Compound; Case; Functional; Remark; Thermochemical threshold energy at 0 K [eV]
electron-induced heterolytic cleavage HfCl2(NH2) → HfCl(NH2)⁺ + Cl⁻ in the gas phase; -; ωB97M-V//ωB97X-D3(BJ); not checked against measurements; 8.55
the gas-phase dissociative electron attachment e⁻ + TiClBr → TiBr + Cl⁻; -; CCSD(T)//ωB97X-D3(BJ); not checked against measurements; 1.63
gas-phase EI fragmentation Ir(NO) + e⁻ → [NO]⁺ + Ir + 2e⁻; -; B2GP-PLYP-D3(BJ)//ωB97X-D3(BJ); "not checked against measurements; includes a large, rough spin-orbit shift"; 12.74
the gas-phase dissociative electron attachment e⁻ + ZnMe(CF3) → ZnMe⁻ + CF3; -; PBE0-D3(BJ)//ωB97X-D3(BJ); not checked against measurements; 2.27
gas-phase dissociative ionization e⁻ + BCl2(NMe3) → BCl2 + NMe3⁺ + 2 e⁻; -; ωB97M-V//ωB97X-D3(BJ); not checked against measurements; 9.15
the gas-phase ion-pair formation e⁻ + BMe2(OSiH3) → BMe(OSiH3)⁺ + CH3⁻ + e⁻; -; B2GP-PLYP-D3(BJ)//ωB97X-D3(BJ); not checked against measurements; 9.78
gas-phase dissociative electron attachment e⁻ + n-C6H14 → CH3CH2CH2CH2CH2 + CH3⁻; parent molecule: hexane; r2SCAN-D4//ωB97X-D3(BJ); not checked against measurements; 3.53
electron-induced heterolytic cleavage TaCl3I → TaCl3⁺ + I⁻ in the gas phase; -; r2SCAN-D4//ωB97X-D3(BJ); not checked against measurements; 7.48
gas-phase dissociative ionization e⁻ + HfCpF → HfCp⁺ + F + 2 e⁻; -; r2SCAN-D4//ωB97X-D3(BJ); "not checked against measurements; a ground state's spin is unsure"; 12.92
the gas-phase ion-pair formation e⁻ + C6F14 → n-C4F9⁺ + C2F5⁻ + e⁻; parent molecule: perfluorohexane; PBE0-D3(BJ)//ωB97X-D3(BJ); not checked against measurements; 10.72
gas-phase dissociative electron attachment e⁻ + Si(OH)2(OMe) → Si(OH)(OMe) + OH⁻; -; B2GP-PLYP-D3(BJ)//ωB97X-D3(BJ); not checked against measurements; 1.66
the gas-phase ion-pair formation e⁻ + Sn(OtBu) → Sn⁻ + OtBu⁺ (rearranged) + e⁻; -; PBE0-D3(BJ)//ωB97X-D3(BJ); not checked against measurements; 7.78
the gas-phase dissociative ionization e⁻ + PH2(NEt2) → PH(NEt2)⁺ + H + 2 e⁻; -; r2SCAN-D4//ωB97X-D3(BJ); not checked against measurements; 9.53
the gas-phase dissociative electron attachment e⁻ + TiOCl2 → TiCl2 + O⁻; -; PBE0-D3(BJ)//ωB97X-D3(BJ); not checked against measurements; 4.95
gas-phase electron–CHFClI collision process yielding the CHClI⁺ fragment ion, a neutral F atom and 2 free electrons; -; B2GP-PLYP-D3(BJ)//ωB97X-D3(BJ); this method's mean absolute error is over its lab check's limit; 12.38
the gas-phase ion-pair formation e⁻ + SnO(OH)2 → SnO(OH)⁺ (rearranged) + OH⁻ + e⁻; -; B2GP-PLYP-D3(BJ)//ωB97X-D3(BJ); not checked against measurements; 10.09